Computed values

Fluorine incorporated on the oxygen sublattice neighboring lanthanum incorporated on the hafnium sublattice (F_{O}–La_{Hf}) in polar orthorhombic hafnia [Pca2₁] was studied in HSE06, where its metastable acceptor ionization energy (0/1-) equals 5.60 eV, its metastable charge-state transition level (0/1-) under the CBM equals 0.48 eV, its metastable charge-state transition level (1-/2-) referenced to the VBM equals 5.46 eV and its metastable charge-state transition level (1-/2-) under the CBM equals 0.63 eV.

A vacancy on the gallium sublattice (V_{Ga}) in ordered Ga₀.₅Al₁.₅O₃ [P1̄] (under the most favorable growth conditions for the defect) was studied in r2SCAN with HSE06 band edges (remark: further charges may be stable), where its defect formation energy ΔH_D,q (q = -3, E_F = E_V) equals 13.39 eV.

Within r2SCAN, the (100) surface of RuPSe [P21/c] (ending in Se over Ru, from the bulk band edges) is found to have an ionization potential of 5.06 eV.

The (001) face of Ag₂Ga₂Te₃S [C2] (outermost layer Ag, subsurface Te, from the bulk band edges) was studied in HSE06, where its ionization potential equals 5.41 eV.

Within r2SCAN, the (110) face of Y₄ZrN₅ [I4/m] (outermost layer Y, subsurface N) is found to have an E_surf of 1.83 J/m².

NpAl₂ [Fd3̄m] was studied in r2SCAN, where its volume equals 20.2 Å^3/atom.

monoclinic Gd₂MoO₆ was studied in r2SCAN, where its Mo–O nearest-neighbor distance equals 1.79 Å and its Gd–O nearest-neighbor distance equals 2.20 Å.

Cu₃GaAl₂Se₆ [C2] was studied in r2SCAN, where its Al–Se nearest-neighbor distance equals 2.40 Å, its Cu–Se nearest-neighbor distance equals 2.41 Å and its Ga–Se nearest-neighbor distance equals 2.43 Å.